Simulation summary

Crystal & Space group & System & Theory & Formation energy [eV atom⁻¹] & expt. \\
\hline
Ni$_2$Cu$_9$P$_4$ & I4/m & ISPIN = 1 & r²SCAN+rVV10 & -0.06 & - \\
FeRhO3 & R3c & - & r²SCAN+U & -1.34 & - \\
ZrTi2O5 & P21/c & - & r²SCAN+U & -3.38 & - \\
LiCoTe & P4/nmm & - & r²SCAN & -0.41 & - \\
V$_2$Se$_3$ & R$\bar{3}$c & - & r²SCAN+rVV10 & -0.96 & - \\
VNiPt$_2$ & I4/mmm & - & r²SCAN & -0.50 & - \\
BaTi2PdAs4 & P63/mmc & - & r²SCAN & -0.68 & - \\
AgCuPdO$_2$ & I4/mmm & - & r²SCAN & -0.32 & - \\
CaCu$_3$MnTc$_3$O$_{12}$ & R$\bar{3}$ & - & r²SCAN+U+rVV10 & -1.69 & - \\
La$_2$AlWN$_5$ & C2/m & - & r²SCAN & -1.33 & - \\
Ti$_2$VTeSe$_4$ & P$\bar{1}$ & - & r²SCAN+rVV10 & -1.15 & - \\
Al2Se3 & P21/m & - & r²SCAN+rVV10 & -0.93 & Al2Se3 (monoclinic, Cc): formation enthalpy = -566.9 kJ/mol (298.15 K) \\